Computed values

At the r²SCAN with a full core hole level, an O atom (neighbours Zn at 1.97 Å (which has 4 O), Zn at 1.98 Å (4 O), In at 2.09 Å (5 O), Zn at 2.27 Å (4 O); 2.37 Å from the defect) at an O vacancy (charge 0; the missing O was bonded to 1 In and 3 Zn; nearest metals Zn at 1.7 Å, Zn at 1.9 Å, In at 2.0 Å, Zn at 2.5 Å and Ga at 3.5 Å) in amorphous InGaZnO4 (remark: such values missed their lab check; a learned potential made the glass; it may ionize in a larger cell) shows a change in oxygen K-edge X-ray absorption onset energy from that of the same atom without the defect of 0.01 eV and an O K-edge absorption centroid shift relative to the same atom without the defect of -0.52 eV.